{"formula": "ordered Ga0.125Al0.875N", "sg": "Cm, No. 8", "case": "arsenic-on-aluminum substitution (As_Al), ordered alloy, Wyckoff position 2a, neighbors: 4 N, mean distance 1.90 Å, optimal growth conditions for incorporation on this site, element-referenced chemical potentials As: -0.64 eV, Al: -2.23 eV", "xc": "r2SCAN with HSE06 band edges", "remark": "not checked against measurements", "formation energy (charge +2, Fermi level at VBM) [eV]": -1.25, "formation energy (charge +1, Fermi level at VBM) [eV]": 2.05, "formation energy (charge 0, Fermi level at VBM) [eV]": 5.03, "formation energy (charge -1, Fermi level at VBM) [eV]": 9.57, "formation energy (charge -2, Fermi level at VBM) [eV]": 14.16, "midgap formation energy [eV]": 3.98}
{"formula": "a-HfO2 (6.7 OH/nm²) after dissociative adsorption of MoOCl4 into MoOCl3* and Cl*", "case": "H2 adsorbed, lateral cell area: 1.19 nm²", "xc": "transition-state theory on r2SCAN+rVV10", "remark": "not checked against measurements; one patch of a glass that a learned potential made; the precursor's own reaction is doubtful; the reference surface relaxed to a lower form", "log10(ν_des / s⁻¹) for desorption of the intact molecule at 250 °C": 11.3, "150 °C rate constant for desorption as the intact molecule, as log10(k/s⁻¹)": 12.0, "250 °C rate constant for desorption as the intact molecule, as log10(k/s⁻¹)": 11.9, "350 °C rate constant for desorption as the intact molecule, as log10(k/s⁻¹)": 11.8, "450 °C rate constant for desorption as the intact molecule, as log10(k/s⁻¹)": 11.7}
{"formula": "tungsten carbide (WC)", "sg": "P-6m2, No. 187", "case": "cobalt diffusion by exchange with a vacancy, W-site substitutional–vacancy pair, vacancy also on the W site", "xc": "PBEsol on r2SCAN geometries", "remark": "not checked against measurements; activation energies built on it missed their lab check", "migration barrier within the (001) plane [eV]": 3.58, "upper bound on the 3D migration barrier [eV]": 4.21, "maximum saddle-point energy of the dopant-moving jumps, with the lowest dopant–vacancy pair as zero [eV]": 2.62}
{"formula": "SiOC(CH3)(CHC(CH3)(O)) adsorbed on Ni/Si-terminated NiSi(010) (axes b < a < c)", "xc": "rev-vdW-DF2", "remark": "some starts fell apart, so it may be short-lived", "O–Si bond distance in the adsorbate [Å]": 1.70}
{"formula": "amorphous InGaZnO4 of low density (5.53 g/cm³)", "case": "Ga atom (neighbours O at 1.83, 1.85 and 1.93 Å; H at 1.55 Å; nearest metal Ga at 2.73 Å; 1.55 Å from the defect) at an O vacancy holding one H (charge +1; as H on metal; the missing O was bonded to 3 In and 1 Ga; nearest metals Ga at 1.9 Å, In at 2.5 Å, In at 2.5 Å, In at 2.6 Å and Ga at 3.3 Å)", "xc": "HSE06 ΔSCF on r2SCAN geometries", "remark": "not checked against measurements; a learned potential made the glass; without the cell's charged background, about 0.2 eV higher per unit of positive charge", "Ga 2p core-level binding energy shift relative to the Ga average in the defect-free film [eV]": 0.32}
{"formula": "Al(110) + 2.2 N/nm² (adsorbed on the bare surface)", "case": "reaction 1/2 N2(g) → N(surface), lateral cell area of 0.90 nm²", "xc": "rev-vdW-DF2//r2SCAN+rVV10", "remark": "r2SCAN+rVV10 missed its lab check; a rebuilt layer, which a real surface needn't reach", "coverage-averaged reaction energy, 0 → this coverage [eV]": -1.49, "mean ΔE_rxn from 1.1 nm⁻² up to this coverage [eV]": -1.73}
{"formula": "isolated neutral Y–Pb atom pair", "case": "lowest electronic state found, positive when Pb carries the partial positive charge", "xc": "scalar-relativistic r2SCAN", "μ at 2.4 Å separation [D]": -2.90, "μ at 2.6 Å separation [D]": -3.29}
{"formula": "rutile TiO2 supercell (16 formula units) with 1 Te substituting for Ti", "case": "stress-free, space group Fmm2, the ideal rutile cell's axes a ≤ b", "xc": "DFT (LDA)", "remark": "not checked against measurements", "cell parameter a [Å]": 4.572, "lattice parameter b [Å]": 4.572, "c lattice parameter [Å]": 2.948, "volume per formula unit [Å3]": 30.80, "maximum deviation of the cell angles from 90° [deg]": 0.1}
{"formula": "the gas-phase ion-pair formation e⁻ + BHI → BH⁺ + I⁻ + e⁻", "xc": "B2GP-PLYP-D3(BJ)//ωB97X-D3(BJ)", "remark": "not checked against measurements", "thermochemical threshold at 0 K [eV]": 9.50}
{"formula": "ScBr3 + Zn(C2H5)2 → Sc(C2H5)Br2 + Zn(C2H5)Br (gas-phase ligand exchange)", "xc": "collision-limit rate theory on CCSD(T)//ωB97X-D3(BJ)", "remark": "not checked against measurements; no saddle was found, and the real rate may be far lower", "log10 of an upper bound on the high-pressure-limit rate coefficient in cm³ molecule⁻¹ s⁻¹ at 100 °C": -12.4, "log10 of an upper bound on the high-pressure-limit rate coefficient in cm³ molecule⁻¹ s⁻¹ at 200 °C": -11.6, "log10 of an upper bound on the high-pressure-limit rate coefficient in cm³ molecule⁻¹ s⁻¹ at 300 °C": -11.1, "log10 of an upper bound on the high-pressure-limit rate coefficient in cm³ molecule⁻¹ s⁻¹ at 400 °C": -10.8}
{"formula": "titanium mononitride (TiN)", "sg": "Fm-3m, No. 225", "case": "H bound to the Ti vacancy, H neighboring 1 N, incl. Ti vacancy formation, μ_H from H2(g), μ_Ti from pure Ti", "xc": "RPBE on rescaled r2SCAN geometries", "remark": "not checked against measurements", "solution energy E_sol excluding zero-point energy [eV]": 3.44, "heat of solution with the ZPE correction calculated in r2SCAN [eV]": 3.60}
{"formula": "AlF3 (amorphous)", "case": "reaction Al(acac)2* + F* + Sn(acac)2(g) → Al(acac)3* + SnF(acac)(g) at a top Al atom (originally bonded to 5 F), lateral cell area of 1.39 nm²", "xc": "r2SCAN+rVV10", "remark": "not checked against measurements; a state may be metastable; crowded by its periodic images; one site of one small amorphous model", "ligand uptake energy (negative = exothermic) [eV]": 0.54}
{"formula": "gas-phase reaction MoCl5 + Si(NH2)(OSiH3)3 → Mo(NH2)Cl4 + SiCl(OSiH3)3", "case": "second reactant: a molecular model of an amino group on oxide; surface modeled: silicon oxynitride", "xc": "ωB97X-D3(BJ)", "Δ‡S at 298 K and 1 bar (doublet PES, referenced to separated reactants) [J/(mol K)]": -223.8, "ZPE contribution to ΔH‡ relative to the separated reactants on the doublet surface [kJ/mol]": 6.2}
{"formula": "a single Cu adatom on one layer of pseudomorphic Cu on Mo(110)", "xc": "transition-state theory on r2SCAN+rVV10", "remark": "not checked against measurements; it's partly embedded in the top layer; the added element's arrangement is assumed; the prefactor is assumed, and may be tenfold off; only a scale, as the barrier is under 3 kT", "single-path rate of place exchange between adatom and surface atom at 250 °C [s⁻¹]": 3.5e+11, "single-path rate of place exchange between adatom and surface atom at 400 °C [s⁻¹]": 6.3e+11}
{"formula": "wurtzite ZnO", "sg": "P63mc", "case": "Cu on Zn's site next to a vacancy of Zn, charge -1, spin 1, about Cs symmetry, nucleus: Zn with 4 O at 1.94 to 1.99 Å, 3.21 Å from the atom with the most spin, mean of 2 alike", "xc": "DD-PBE0 on HSE06 geometries", "remark": "the isotropic part lacks core polarization", "⁶⁷Zn isotropic hyperfine interaction A_iso [MHz]": -5.30, "Zn-67 anisotropic HFCC A_dip (A∥ = A_iso + 2A_dip) [MHz]": -0.57}
{"formula": "In-Zn-O in the amorphous phase (In:Zn at. ratio 1:2)", "case": "Zn atom (neighbours O at 1.91, 1.93 and 2.05 Å; nearest metal Zn at 2.93 Å; 1.86 Å from the defect) at an O vacancy (charge +1; the missing O was bonded to 1 In and 2 Zn; nearest metals Zn at 1.9 Å, Zn at 1.9 Å, In at 2.1 Å, Zn at 3.3 Å and Zn at 3.4 Å)", "xc": "LAK on r2SCAN geometries", "remark": "not checked against measurements; a learned potential made the glass; the isotropic part lacks core polarization; this form is never the stable one in HSE06", "isotropic part of the ⁶⁷Zn hyperfine interaction [MHz]": 97.0, "⁶⁷Zn HFC tensor principal value of least magnitude [MHz]": 87.0, "intermediate-magnitude principal component of the zinc-67 hyperfine interaction [MHz]": 93.0, "largest-magnitude principal value of the ⁶⁷Zn hyperfine tensor [MHz]": 112}
{"formula": "(0001) surface of ruthenium carrying 6.0 Cl per nm² on the terrace", "case": "etch step *RuOCl + *Cl → RuOCl2(g) (the Ru is an adatom, and takes Cl from the terrace), lateral cell area of 1.01 nm²", "xc": "RPBE//r2SCAN+rVV10", "remark": "not checked against measurements; a higher saddle may lie on the way; its electronic state is in doubt; the open-shell product is less sure; the saddle may be that of another motion", "overall barrier height with desorption, max(Ej − Ei) for state j after state i [eV]": 2.18}
{"formula": "CaCu5-type SrCu5", "sg": "P6/mmm", "case": "r2SCAN structure", "xc": "r2SCAN+SOC + Boltzmann transport with a constant mean free path", "remark": "the same calculation in r2SCAN missed its lab check", "effective carrier density derived from the magnitude of the averaged Hall coefficient at 295 K [×10²² cm⁻³]": 5.16, "carrier Hall mobility normalised to a mean free path of 1 nm at 295 K [cm²/Vs]": 1.12}
{"formula": "gaseous GeCpMe3", "case": "name: (cyclopentadienyl)trimethylgermane", "xc": "PBE0-D3(BJ)//ωB97X-D3(BJ)", "remark": "not checked against measurements; the ion is at best metastable", "adiabatic electron affinity (anion is a weakly bound complex of fragments) [eV]": -0.46, "vertical photodetachment energy of the anion (loosely associated fragments) [eV]": 1.72}
{"formula": "monoclinic zirconium oxide", "sg": "P2_1/c, No. 14", "case": "barium-on-zirconium substitution (Ba_Zr), charge state -2", "xc": "DFT (r2SCAN)", "remark": "HSE06 may give another structure", "average partial charge from Bader analysis of 2 zirconium atoms 3.5 Å away from the defect center [e]": 2.65, "Bader effective charge of an individual O atom at a distance of 3.5 Å from the defect center [e]": -1.32, "average partial charge from Bader analysis of 2 zirconium atoms 3.6 Å away from the defect center [e]": 2.65, "average partial charge from Bader analysis of 2 oxygen atoms 3.6 Å away from the defect center [e]": -1.33, "Bader effective charge of an individual Zr atom at a distance of 4.0 Å from the defect center [e]": 2.62, "Bader effective charge of an individual O atom at a distance of 4.7 Å from the defect center [e]": -1.34}
{"formula": "the gas-phase reaction Ir(CO)3 → Ir(CO)2 + CO", "xc": "a collision-limit estimate on ωB97M-V//PBE0-D3(BJ)", "remark": "not checked against measurements; spin-orbit coupling is treated only roughly", "upper bound on log10(k∞/s⁻¹) at 200 °C": 4.1, "upper bound on log10(k∞/s⁻¹) at 300 °C": 6.2, "upper bound on log10(k∞/s⁻¹) at 400 °C": 7.8}
{"formula": "amorphous Si3N4 with 4.3 NH2 and 4.3 NH per nm²", "case": "etch step (*N)3Si(NH2) + H2O(g) → (*N)2Si(NH2)(OH) + *NH (H2O breaking the Si-N back bond), at the Si that starts bonded to N at 1.72, N at 1.75, N at 1.77 and N at 1.77 Å, whose 1.77 Å bond breaks, 1.16 nm² cell", "xc": "r2SCAN+rVV10", "remark": "this method missed its lab check on barriers; a lower path may exist; its edge-sharing tetrahedra may be unusually reactive; one patch of a glass that a learned potential made; one site of one small amorphous model; the surface is metastable, as it has a lower form", "ΔE‡ relative to the adsorbed reactants [eV]": 2.37, "barrier height relative to the separated reactants [eV]": 1.64, "reverse activation energy [eV]": 0.84}
{"formula": "gas-phase reaction CH2CHCCH → CHCCCH + H2", "xc": "r2SCAN-D4//PBE0-D3(BJ)", "remark": "not checked against measurements", "298 K enthalpy of reaction [kJ/mol]": 174.7}
{"formula": "wurtzite AlN", "sg": "P63mc", "case": "Hg on Al's site, net spin 2 μB at charge +1 and 1 μB at charge 0", "xc": "HISS", "remark": "from an extrapolated curve; such barriers missed their lab check, and real ones can be far lower", "height of the crossing point above the initial-state minimum in the configuration coordinate diagram, hole capture at q = 0 [eV]": 0.07}